Simulation summary

Al on Si's site next to a vacancy of Si in 4H-SiC (P63mc) (on the hexagonal site of Si and the quasi-cubic site of Si, net spin 3 μB at charge -2 and 2 μB at charge -3) was studied in HSE06 + one-dimensional multiphonon theory (remark: the spin is unsure; the pair isn't bound at some charges; from an extrapolated curve; such values missed their lab check badly, and real capture can be far faster), where its electron capture cross section by direct multiphonon emission at 300 K for the defect in charge state -2 equals 3.8e-20 cm², its electron capture cross section by direct multiphonon emission at 150 K for the defect in charge state -2 equals 3.4e-21 cm², its electron capture cross section by direct multiphonon emission at 450 K for the defect in charge state -2 equals 1.1e-19 cm², its direct multiphonon electron capture coefficient at 300 K for the defect in charge state -2 equals 7.5e-13 cm³/s and its local Arrhenius activation energy of the electron-capture cross-section σ$_n$ at about 300 K, trap charge -2 before capture equals 0.08 eV.
Within HISS + one-dimensional multiphonon theory with HSE06 coupling, interstitial Ta in beta-Si3N4 (P63/m) (net spin 1 μB at charge 0 and 0 μB at charge -1, in a metastable form at charge -1) (remark: one charge is never the lowest (negative U); other routes probably dominate; such values missed their lab check badly, and real capture can be far faster) is found to have an electron capture cross section by direct multiphonon emission at 300 K for the defect in charge state 0 of 3.1e-19 cm².
Within HISS + one-dimensional multiphonon theory with HSE06 coupling, the sulfur-boron pair (S$_{\mathrm{Si}}$–B$_{\mathrm{Si}}$) in diamond cubic silicon (#227) (net spin moment: 0 μB for charge +1, 1 μB for charge 0) (remark: from an extrapolated curve; other routes probably dominate; such values missed their lab check badly, and real capture can be far faster) is found to have an electron capture cross section by direct multiphonon emission at 300 K for the defect in charge state +1 of 1.7e-15 cm².
Within r2SCAN + one-dimensional multiphonon theory with HSE06 coupling, the silicon-silicon pair (Si$_{\mathrm{Hf}}$–Si$_{\mathrm{Hf}}$) in baddeleyite-type hafnium dioxide (net spin moment: 0 μB for charge 0, 1 μB for charge -1) (remark: one charge is never the lowest (negative U); one vibration describes it poorly; from an extrapolated curve; such values missed their lab check badly, and real capture can be far faster) is found to have an electron capture cross section by direct multiphonon emission at 300 K for the defect in charge state 0 of 2.4e-24 cm².
Within HSE06 + one-dimensional multiphonon theory, aluminum-site nickel in corundum (aluminium oxide) (net spin moment: 0 μB for charge +1, 1 μB for charge 0) (remark: other routes probably dominate; such values missed their lab check badly, and real capture can be far faster) is found to have a direct NMP hole capture cross section, 300 K, charge state 0 of 9.4e-18 cm², a direct NMP hole capture cross section, 150 K, charge state 0 of 1.3e-17 cm², a direct NMP hole capture cross section, 450 K, charge state 0 of 8e-18 cm², a hole capture coefficient C$_p$ at 300 K by direct multiphonon capture, initial charge state 0 of 7.5e-11 cm³/s and an E$_a$ of the hole-capture cross-section σ$_p$(T) around 300 K (initial charge state q = 0) of -0.01 eV.
Within HSE06 + one-dimensional multiphonon theory, a titanium-site vacancy in anatase (titania) (total magnetic moment 2 μB for q = 0 and 1 μB for q = -1, metastable configuration at q = -1) (remark: one charge is never the lowest (negative U); the host also self-traps holes; from an extrapolated curve; other routes probably dominate; such values missed their lab check badly, and real capture can be far faster) is found to have a direct NMP hole capture cross section, 300 K, charge state -1 of 9.1e-17 cm², a direct NMP hole capture cross section, 150 K, charge state -1 of 1.1e-16 cm², a direct NMP hole capture cross section, 450 K, charge state -1 of 9.3e-17 cm², a hole capture coefficient C$_p$ at 300 K by direct multiphonon capture, initial charge state -1 of 8.8e-10 cm³/s and an E$_a$ of the hole-capture cross-section σ$_p$(T) around 300 K (initial charge state q = -1) of 0.00 eV.